First-principles data

## clean ruthenium (0001) surface, tris(acetylacetonato)rhodium adsorbed on a full inhibitor layer of aniline (bound by aniline → C6H6N* + ½ H2; 1.9 per nm²), less one molecule per cell,, 10 Pa gas pressure, 1.57 nm² cell
transition-state theory on optB88-vdW//r2SCAN+rVV10 results
remark: not checked against measurements; with estimated vibrations
log10 of the equilibrium fractional coverage by the intact molecule, ignoring reactions (250 °C): -2.7